Simulation summary

r2SCAN gives a nearest-neighbor Va_O–Hᵢ pair in monoclinic hafnium(IV) oxide (charge -1, at a 4-fold site of O, C1 symmetry, local vibrational mode: the 2nd highest of 3) an ω_harm of 1138 cm-1, a harmonic LVM frequency ω after D-for-H substitution at the defect of 845 cm-1 and a harmonic wavenumber after ¹⁶O → ¹⁸O isotopic substitution of one oxygen atom 2.22 Å from the defect's hydrogen of 1136 cm-1.

PBEsol gives the band of the skeletal bend at N bonded to two C and Hf (mixed with the motion of the slab's own bonds; skeletal bend at Hf bonded to three N and two Si; 2 modes per cell) at the reacting site after the step Hf(NEtMe)4 → Hf(NEtMe)3* + NEtMe* on clean silicon (100) surface with p(2×2) dimer buckling (in-plane cell area of 1.2 nm²) (remark: the product may have lower forms) an intensity-weighted harmonic frequency ΣI_iω_i/ΣI_i of 394 cm-1.

r2SCAN+rVV10 gives the band of the antisymmetric deformation of CH3 bonded to C (2 modes per cell) at the reacting site after the step O-H* + Si(nPr)Cl3 → O-Si(nPr)Cl2* + HCl on amorphous SiO₂ with a surface OH density of 4.1 nm⁻² (in-plane cell area of 1.5 nm²) (remark: such values missed their lab check in r2SCAN+rVV10; one small patch, and a learned potential made the glass; the product may have lower forms) an intensity-weighted harmonic frequency ΣI_iω_i/ΣI_i of 1491 cm-1 and a harmonic frequency of the deuterated isotopologue (D replacing H) of 1085 cm-1.

RPBE at r2SCAN's lattice predicts that a nearest-neighbor C_Si–Hf_Si pair in beta-trisilicon tetranitride (space group No. 176) (charge +1, C1 symmetry, local vibrational mode: the 2nd highest of 3) has an ω_harm of 1290 cm-1.

r2SCAN+rVV10 gives a loss peak (mostly the O-H stretch of hydrogen-bonded OH bonded to two Al; the lower in wavenumber of 2 such) in the infrared difference spectrum (after less before, reacting groups only, field normal to the surface, 20 cm-1 line width) of the step O-H* + O-MoF5* → (O)2MoF4* + HF (earlier: MoF6 binds at O-H and loses F as HF) on hydroxylated α-Al₂O₃(0001) (15.3 bridging OH/nm²) (in-plane cell area of 1.4 nm²) (remark: such values missed their lab check in r2SCAN+rVV10; the product may have lower forms) a harmonic vibrational wavenumber ν̃ of 3772 cm-1.

r2SCAN predicts that a nearest-neighbor C_Si–Sc_Si pair in 4H-carborundum (4H polytype, charge 0, Cs symmetry, local vibrational mode: the 4th highest of 4, mostly of atoms other than the defect's C, in a phonon gap) (remark: its lab check passed, but had no case like this) has an ω_harm of 659 cm-1, an ω_harm (¹²C → ¹³C at the defect's C) of 657 cm-1 and a harmonic frequency with one ¹²C atom 1.42 Å from the defect's C replaced by ¹³C of 647 cm-1.